Simulation summary

With DFT-r2SCAN, we obtain for Ca2Ir3Ge (space group R-3m) a Ca 3d contribution to N(EF) in states per eV per Ca atom of 0.13, an Ir 5d contribution to N(EF) in states per eV per Ir atom of 0.81, a Ge 4s contribution to N(EF) in states per eV per Ge atom of 0.087 and a Ge 4p contribution to N(EF) in states per eV per Ge atom of 0.27.
With DFT-r2SCAN, we obtain for tetragonal ScMgRh (space group I4mm) an asymmetry parameter of the electric field gradient at Rh of 0.00.
Calculations on monoclinic Li2CuUS4 (space group P2/m) with DFT-HSE06 yield a calculated smallest direct band-gap energy Eg,dir of 0.58 eV.
Calculations on monoclinic Y4SnSbTe2 (space group P2/m) with r2SCAN+rVV10 yield a Te 5p contribution to N(EF) in states per eV per Te atom of 0.054.
With r2SCAN+rVV10, we obtain for Cs3La2ErTe6 (space group C2/m) a valence-band separation Ev1 − Ev2 of 0.00 eV.
Calculations on Sr2ZnRhO6 (space group R-3) with DFT-r2SCAN yield a single-crystal elastic constant C15 of 13.7 GPa.
With DFT-r2SCAN, we obtain for tetragonal Cu4CdZnSn2S8 (space group P-42m) a B/G of 2.63, a longitudinal elastic wave velocity (vl) of 4.89 km/s, a speed of sound (transverse waves) of 2.46 km/s, an average sound speed v_avg of 2.75 km/s, a TD of 300 K and a κ_min of 0.73 W/(m K).
With DFT-r2SCAN, we obtain for Ca3Rh2As4 (space group C2/m) a mean Bader effective charge QB of Ca of 1.41 e, a mean Bader effective charge QB of Rh of -0.49 e and a mean Bader effective charge QB of As of -0.81 e.
With DFT-r2SCAN, we obtain for tetragonal Ti10CrBi4Sb (space group I422) a volume dependence of the magnetic moment, ∂ln m/∂ln V of 3.65 and a hydrostatic bulk modulus of 103 GPa.
Calculations on monoclinic Ni2Rh6Pt (space group C2/m) with DFT-r2SCAN yield a NN Ni–Rh separation of 2.61 angstrom, a smallest rhodium–rhodium separation d_min of 2.61 angstrom and a NN Ni–Pt separation of 2.65 angstrom.
Calculations on hexagonal Sc2S (space group P6_3mc) with DFT-r2SCAN yield a volume dependence of the magnetic moment, ∂ln m/∂ln V of -2.69 and a hydrostatic bulk modulus of 76.6 GPa.
With DFT-r2SCAN, we obtain for hexagonal LaRh4Ga6 (space group P-6m2) a V/N of 16.6 Å³ per atom.
Calculations on hexagonal Sc3Zr (space group P6_3/mmc) with DFT-r2SCAN yield a plasma frequency ωp of 2.82 eV, a square root of the mean-square Fermi velocity of 2.54 ×10⁵ m/s, an interconnect figure of merit ρλ of 17.2 ×10⁻¹⁶ Ω m², a minimum plasma frequency of 2.03 eV, a highest plasma frequency ωp in any direction of 3.95 eV and a resistivity–mean free path product along the best axis of 9.36 ×10⁻¹⁶ Ω m².
Calculations on AcP3N6 (space group Ibam) with DFT-r2SCAN yield a principal EFG component Vzz at the Ac site of -31.3 ×10²¹ V/m² and an asymmetry parameter of the electric field gradient at Ac of 0.86.
With DFT-r2SCAN, we obtain for Y6CS5 (space group C2/m) a plasma frequency ωp of 4.38 eV, a square root of the mean-square Fermi velocity of 6.63 ×10⁵ m/s, an interconnect figure of merit ρλ of 17.7 ×10⁻¹⁶ Ω m², a minimum plasma frequency of 4.08 eV, a highest plasma frequency ωp in any direction of 4.55 eV and a resistivity–mean free path product along the best axis of 16.4 ×10⁻¹⁶ Ω m².
Calculations on KRu4O8 (space group I4/m) with DFT-r2SCAN yield a resistivity–mean free path product along the worst axis of 529 ×10⁻¹⁶ Ω m².
With DFT-r2SCAN, we obtain for Cu6AgAu5 (space group Cmmm) an absorption cross section per particle volume (C_abs/V) for a small sphere immersed in water, 400 to 700 nm of 31 μm²/μm³ and an absorption cross section per particle volume (C_abs/V) for a small sphere immersed in water, 700 to 1350 nm of 1.3 μm²/μm³.
Calculations on triclinic C8H12CuN6O6 (space group P-1) with r2SCAN+rVV10 yield an opposite-spin valence band edge below the VBM of 0.35 eV and a spin splitting between the conduction band edges of 0.11 eV.
With DFT-r2SCAN, we obtain for monoclinic Ca2B5 (space group C2/c) an average volume of calcium atoms by Bader partitioning of 14.4 Å³ and an average volume of boron atoms by Bader partitioning of 12.6 Å³.
Calculations on orthorhombic Y5Al (space group Cmmm) with DFT-r2SCAN yield a resistivity–mean free path product along the worst axis of 45.7 ×10⁻¹⁶ Ω m².
With DFT-r2SCAN, we obtain for Pd3PtB2 (space group Pm) (remark: metallic, and in good metals electrons carry most of the heat) a B/G of 4.24, a longitudinal elastic wave velocity (vl) of 4.70 km/s, a speed of sound (transverse waves) of 1.99 km/s, an average sound speed v_avg of 2.25 km/s, a TD of 287 K and a κ_min of 0.88 W/(m K).
With r2SCAN+rVV10 shifted to the HSE06 gap, we obtain for orthorhombic Cd3TeSe2 (space group Fdd2) a refractive index along the a axis at 589 nm of 2.78, a real part of the refractive index for E ∥ b at 589 nm of 2.79 and an index of refraction for c-polarized light (589 nm) of 2.78.
Calculations on Sc5Pt4Ge6 (space group Immm) with DFT-r2SCAN yield an absorptive part of the interband relative permittivity at 0.5 eV of 33, an absorptive part of the interband relative permittivity at 0.75 eV of 24, an absorptive part of the interband relative permittivity at 1 eV of 20, an absorptive part of the interband relative permittivity at 1.25 eV of 18, an absorptive part of the interband relative permittivity at 1.5 eV of 19 and an absorptive part of the interband relative permittivity at 2 eV of 20.
With DFT-r2SCAN, we obtain for tetragonal MgIn6Sn (space group P4/mmm) a Re εr at 633 nm wavelength of -44 and an imaginary permittivity ε″ at 633 nm of 18.
With DFT-r2SCAN, we obtain for cubic HfAl2 (space group Fd-3m) a smallest aluminum–aluminum separation d_min of 2.63 angstrom and a NN Hf–Al separation of 3.08 angstrom.
With DFT-r2SCAN, we obtain for hexagonal Ni5Ir (space group P-62m) a magnitude of the spin contribution to the iridium magnetic moment in the presence of SOC of 0.79 μB and a net spin moment with SOC of 4.49 μB per formula unit.
With DFT-r2SCAN, we obtain for rhombohedral Ti3Co4Ga (space group R-3m) a number of electrons in occupied 3d states per Ti atom of 2.9, a normalized first moment of the occupied Ti 3d projected density of states about EF of -2.38 eV, a number of electrons in occupied 3d states per Co atom of 7.8, a normalized first moment of the occupied Co 3d projected density of states about EF of -2.35 eV, a number of electrons in occupied 4s states per Ga atom of 1.2 and a normalized first moment of the occupied Ga 4s projected density of states about EF of -7.53 eV.
Calculations on hexagonal Y3Mg3RhIrCu (space group P-6) with DFT-r2SCAN yield an absorption cross section per particle volume (C_abs/V) for a small sphere immersed in water, 400 to 700 nm of 17 μm²/μm³ and an absorption cross section per particle volume (C_abs/V) for a small sphere immersed in water, 700 to 1350 nm of 4.9 μm²/μm³.
Calculations on Ca2MnRh4Ge3 (space group P-4m2) with DFT-r2SCAN yield a ΔEf of -0.76 eV atom⁻¹.
Calculations on hexagonal MgNi6Ge6 (space group P6/mmm) with DFT-r2SCAN yield a magnitude of e²qQ/h at the Ni site of 10.9 MHz and a highest ν_NQR(Ni) of 5.75 MHz.
Calculations on hexagonal Hf3Zr3GeSb2 (space group P-62m) with DFT-r2SCAN yield a number of electrons in occupied 5d states per Hf atom of 3.1, a normalized first moment of the occupied Hf 5d projected density of states about EF of -2.28 eV, a number of electrons in occupied 4d states per Zr atom of 3.2, a normalized first moment of the occupied Zr 4d projected density of states about EF of -2.04 eV, a number of electrons in occupied 4s states per Ge atom of 1.2 and a normalized first moment of the occupied Ge 4s projected density of states about EF of -9.76 eV.
With DFT-r2SCAN, we obtain for hexagonal Hf4C2SbAs (space group P-6m2) (remark: metallic, and in good metals electrons carry most of the heat) an electronic contribution to the thermal conductivity at 300 K (Wiedemann–Franz law) of 13 W/(m K), a B/G of 2.31, a longitudinal elastic wave velocity (vl) of 4.72 km/s, a speed of sound (transverse waves) of 2.47 km/s, an average sound speed v_avg of 2.76 km/s, a TD of 323 K and a κ_min of 0.83 W/(m K).